Calculated properties

Sr3CaCu4O8 (space group Pmmm), (010) surface, ending in Cu4O4 over Sr3CaO4, from the bulk band edges
functional: r2SCAN meta-GGA
electron affinity: 5.8 eV

C4H4CdN4O6 (space group P21/c), (001) surface, ending in O (out of CHO) over O, N (out of HN), O (out of HO) and O, from the bulk band edges
functional: HSE06 hybrid DFT
electron affinity: 5.0 eV

indium tribromide (space group R-3, No. 148), Br vacancy
functional: HSE06 hybrid DFT
transition level above valence band (+1/-1): 2.88 eV
transition level below conduction band (+1/-1): 0.93 eV

CdZn3S4 (space group P-43m, No. 215), Zn self-interstitial, at the chemical potential limit most favorable to the defect
functional: r²SCAN with HSE06 band edges
remark: further charges may be stable
formation energy with Fermi level at valence band top (charge +2): -1.31 eV
formation energy with Fermi level at valence band top (charge 0): 3.93 eV

(211) Ti2Pd2InBi surface (space group I-42d, No. 122), TiIn-terminated, with Pd and TiIn beneath
functional: r2SCAN meta-GGA
work function: 4.0 eV

Ti3Sn7O20 (space group Cmmm, No. 65), small hole polaron
functional: r2SCAN meta-GGA
trapping energy: 0.29 eV
level above valence band: 1.28 eV
distortion energy: 0.99 eV
hopping barrier: 0.20 eV

baddeleyite-type hafnium dioxide, N incorporated on the O sublattice complexed with Y incorporated on the Hf sublattice
functional: HSE06 hybrid DFT
metastable transition level above valence band (0/-1): 2.06 eV
metastable transition level below conduction band (0/-1): 3.63 eV
metastable transition level above valence band (-1/-2): 2.00 eV
metastable transition level below conduction band (-1/-2): 3.69 eV

zinc-blende ZnS, interstitial In diffusion, 1+ charge state
functional: RPA+ on r²SCAN's orbitals
remark: this method missed its lab check
migration barrier (in all three dimensions): 0.29 eV

MgPtNbO6 (space group P42nm), (001) surface, ending in MgO2 over NbO2 and, on the other side, ending in PtO2 over NbO2
functional: r2SCAN meta-GGA
mean surface energy: 1.73 J/m²
mean tensile surface stress averaged over directions: -0.2 N/m

GaAl2As3 (space group Cc), (33-1) surface, ending in GaAl2As3 over GaAl2As3
functional: r2SCAN meta-GGA
mean surface energy: 0.81 J/m²
empty surface states below conduction bottom: 0.52 eV
mean tensile surface stress averaged over directions: 0.6 N/m

rhombohedral lithium metatantalate (space group R3c, No. 161), interstitial Ru diffusion, 2+ charge state
functional: r2SCAN meta-GGA
migration barrier (in all three dimensions): 3.11 eV

chalcopyrite GaAlP2, Ga vacancy, at the chemical potential limit most favorable to the defect
functional: r²SCAN with HSE06 band edges
remark: further charges may be stable
formation energy with Fermi level at valence band top (charge -3): 7.54 eV

NbO(AsO4) (space group P4/n, No. 85), As vacancy
functional: r²SCAN with HSE06 band edges
remark: further charges may be stable
zero phonon line (hole capture at charge -1): 2.67 eV
relaxation energy (hole capture at charge -1): 1.52 eV
emission peak if radiative (hole capture at charge -1): 1.15 eV
emission width at 300 K (hole capture at charge -1): 0.70 eV

tetragonal magnesium difluoride, Mg self-interstitial, at the chemical potential limit most favorable to the defect
functional: r²SCAN with HSE06 band edges
remark: further charges may be stable
formation energy with Fermi level in mid gap: -1.18 eV

SrLaGaO4 (space group I4mm), O vacancy, site 4b at 0 0.5 0.15, in the growth that favours it most
functional: r²SCAN with HSE06 band edges
remark: further charges may be stable
formation energy with Fermi level in mid gap: -0.18 eV

Ti3AlN (space group Pm-3m, No. 221), dilute-limit Si incorporation
functional: r2SCAN meta-GGA
remark: it replaces Al; with a chemical potential of -0.78 eV for the replaced atom
heat of solution from its element: -0.88 eV

HgZnS2 (space group Pmn21, No. 31), Ni incorporated on the Zn sublattice
functional: r²SCAN with HSE06 band edges
remark: further charges may be stable
emission width at 300 K (electron capture at charge +1): 0.28 eV

L12 CoPt3, dilute-limit Si incorporation
functional: r2SCAN meta-GGA
remark: it replaces Co; with a chemical potential of -0.44 eV for the replaced atom
heat of solution from its element: -1.03 eV

Zr5Te6 (space group P-3m1), (0001) surface, ending in 3 Te over 7 Zr, 3 Te, 3 Te, 3 Te and Zr
functional: r²SCAN+rVV10
work function: 4.2 eV

lithium calcium germanate (space group I-42m, No. 121), Ca vacancy
functional: r²SCAN with HSE06 band edges
zero phonon line (electron capture at charge -1): 4.29 eV
relaxation energy (electron capture at charge -1): 1.24 eV
mean phonon energy (electron capture at charge -1): 62 meV
lower bound on the Huang Rhys factor (electron capture at charge -1): 20.0
classical barrier to nonradiative capture (electron capture at charge -1): 1.87 eV
emission peak if radiative (electron capture at charge -1): 3.05 eV

Rb2Li2SiO4 (space group P-1, No. 2), Al incorporated on the Si sublattice
functional: r²SCAN with HSE06 band edges
unpaired electrons (charge +1): 0.00
unpaired electrons (charge 0): 1
unpaired electrons (charge -1): 0.00

Lu2Mo3O12 (space group Pbcn), Mo on Lu's site, in the growth that favours it most
functional: r²SCAN with HSE06 band edges
formation energy with Fermi level in mid gap: 0.23 eV

Ag2SnTe2Se (space group Cmc21, No. 36), Ag vacancy, at the chemical potential limit most favorable to the defect
functional: r²SCAN+rVV10 with HSE06 band edges
formation energy with Fermi level at valence band top (charge 0): 0.49 eV
formation energy with Fermi level at valence band top (charge -1): 0.57 eV

(010) βII-dilithium manganese silicate surface, Li2O2-terminated, with MnSiO beneath, from the bulk band edges
functional: HSE06 hybrid DFT
ionization energy: 6.0 eV

LaBiO4 (space group C2/c), Sn on Bi's site
functional: r²SCAN with HSE06 band edges
remark: further charges may be stable
zero phonon line (electron capture at charge 0): 1.29 eV
relaxation energy (electron capture at charge 0): 0.87 eV
mean phonon energy (electron capture at charge 0): 38 meV
lower bound on the Huang Rhys factor (electron capture at charge 0): 22.8
classical barrier to nonradiative capture (electron capture at charge 0): 0.05 eV

Sr2GaSbO6 (space group I4/m), (101) surface, ending in half a plane of Ga over O
functional: r2SCAN meta-GGA
outer atoms move out from slab middle (Ga): -0.65 Å

(100) Sr2Ca3Sb4 surface (space group P21/c, No. 14), Sb-terminated, with Sr beneath
functional: r²SCAN+rVV10
tensile surface stress averaged over directions: 0.3 N/m

(001) Zn5TeSe4 surface (space group I-4m2, No. 119), terminated by half a plane of Zn, with Se, Zn, Se, Zn, Se, Zn and Se beneath, from the bulk band edges
functional: r2SCAN meta-GGA
ionization energy: 5.4 eV

CdTe, Sb migration by the interstitial mechanism, zinc-blende, charge +3
functional: HSE06 hybrid DFT
remark: this method missed its lab check
migration barrier (in all three dimensions): 0.57 eV

alpha-MoO3 (space group Pnma), Cl on O's site, site 4c at 0.23 0.25 0.03
functional: r²SCAN+rVV10 with HSE06 band edges
remark: further charges may be stable
emission width at 300 K (hole capture at charge 0): 0.54 eV

KAlH4P4O14 (space group P-1, No. 2), neutral P vacancy, 2i site at (0.32, 0.24, 0.32), P-rich conditions
functional: r²SCAN+rVV10
formation energy: 10.7 eV

CaHPO3·H2O (space group P21/c, No. 14)
functional: r²SCAN+rVV10
exfoliation energy: 23.3 meV/Å²
exfoliation energy: 34 meV/atom
exfoliation energy without relaxing the layer: 41.0 meV/Å²
layer ionisation energy: 7.50 eV
layer electron affinity: 0.65 eV